DFT results

Within MACE-MPA-0 (machine-learned potential), Cd5 Mg1 S3 Te3 (P3m1) (remark: without LO-TO splitting) is found to have an ω_max(Γ) of 322 cm^-1.